DFT results

Calculations on an In atom (bonded to 5 O; 3.98 Å from the defect) at an O vacancy holding two H (charge +2; as one H on metal and a hydroxyl; the missing O was bonded to 1 In and 2 Ga; nearest metals Ga at 1.7 Å, In at 2.2 Å, Ga at 2.5 Å, Zn at 3.0 Å and Ga at 3.5 Å) in a-InGaZnO4 at a low density of 5.53 g/cm³ with HSE06 on r2SCAN geometries (remark: such values missed their lab check, which had only other elements; a learned potential made the glass; the sign means little, as η is near 1) yield a ¹¹⁵In quadrupolar coupling constant C_Q of -217 MHz. Calculations on an In atom (bonded to 5 O; 2.69 Å from the defect) at an O vacancy holding two H (charge 0; as two H on metals; the missing O was bonded to 3 In and 1 Ga; nearest metals Ga at 1.8 Å, In at 2.3 Å, In at 2.7 Å, In at 2.7 Å and In at 3.4 Å) in amorphous oxide with a metal composition of In:Ga:Zn = 3:1:1 with HSE06 on r2SCAN geometries (remark: such values missed their lab check, which had only other elements; a learned potential made the glass; the sign means little, as η is near 1) yield a ¹¹⁵In quadrupolar coupling constant C_Q of -392 MHz. With r2SCAN with semicore states, we obtain for an In atom (bonded to 5 O at 2.03 to 2.31 Å) in amorphous oxide with a metal composition of In:Ga:Zn = 2:1:1 (defect-free quenched configuration #1) (remark: such values missed their lab check, which had only other elements; a learned potential made the glass) a ¹¹⁵In quadrupolar coupling constant C_Q of -130 MHz. Calculations on an In atom (bonded to 5 O; 3.43 Å from the defect) at an O vacancy holding one H (charge -1; as H on metal; the missing O was bonded to 2 In and 1 Zn; nearest metals In at 1.7 Å, In at 2.1 Å, Zn at 2.1 Å, In at 3.4 Å and In at 3.5 Å) in amorphous oxide with a metal composition of In:Ga:Zn = 4:2:3 with LAK on r2SCAN geometries (remark: such values missed their lab check, which had only other elements; a learned potential made the glass; metals trap two of the electrons, and in HSE06 such forms are almost never as stable as charge +1) yield a ¹¹⁵In quadrupolar coupling constant C_Q of 177 MHz. With DFT-r2SCAN, we obtain for an In atom (with a share of the trapped electrons; neighbours O at 2.15, 2.16 and 2.24 Å; nearest metal In at 2.87 Å; 3.95 Å from the defect) at interstitial H (charge -1; as a hydroxyl; nearest metals Zn at 2.5 Å, Zn at 2.6 Å, Ga at 2.9 Å, In at 3.4 Å and Ga at 3.5 Å) in amorphous oxide with a metal composition of In:Ga:Zn = 1:1:2 (remark: such values missed their lab check, which had only other elements; a learned potential made the glass; metals trap two of the electrons, and in HSE06 such forms are almost never as stable as charge +1; the sign means little, as η is near 1) a ¹¹⁵In quadrupolar coupling constant C_Q of -280 MHz and an electric-field-gradient (EFG) asymmetry η of 0.94. Calculations on an In atom (bonded to 6 O at 2.12 to 2.25 Å) in amorphous In2O3 (defect-free, quenched sample 1) with DFT-r2SCAN (remark: such values missed their lab check, which had only other elements; a learned potential made the glass; the sign means little, as η is near 1) yield a ¹¹⁵In quadrupolar coupling constant C_Q of -127 MHz and an electric-field-gradient (EFG) asymmetry η of 0.96. Calculations on an In atom (bonded to 6 O at 2.10 to 2.59 Å) in amorphous oxide with a metal composition of In:Ga:Zn = 3:1:2 (defect-free quenched configuration #1) with r2SCAN with semicore states (remark: such values missed their lab check, which had only other elements; a learned potential made the glass) yield a ¹¹⁵In quadrupolar coupling constant C_Q of -265 MHz. Calculations on an In atom (bonded to 6 O; 2.72 Å from the defect) at an O vacancy holding one H (charge -1; as H on metal; the missing O was bonded to 3 In and 1 Ga; nearest metals In at 2.1 Å, Ga at 2.2 Å, In at 2.5 Å, In at 2.7 Å and In at 3.7 Å) in amorphous indium gallium oxide with an atomic In:Ga ratio of 3:1 with LAK on r2SCAN geometries (remark: such values missed their lab check, which had only other elements; a learned potential made the glass; it may ionize in a larger cell; metals trap two of the electrons, and in HSE06 such forms are almost never as stable as charge +1) yield a ¹¹⁵In quadrupolar coupling constant C_Q of 294 MHz. With HSE06 on r2SCAN geometries, we obtain for an In atom (bonded to 6 O; 3.72 Å from the defect) at an O vacancy (charge +2; the missing O was bonded to 3 In and 1 Zn; nearest metals In at 2.3 Å, In at 2.4 Å, In at 2.4 Å, Zn at 2.7 Å and Ga at 3.6 Å) in amorphous In-Ga-Zn oxide (In:Ga:Zn = 4:1:1) (remark: such values missed their lab check, which had only other elements; a learned potential made the glass; includes a lasting rearrangement of the glass) a ¹¹⁵In quadrupolar coupling constant C_Q of 227 MHz.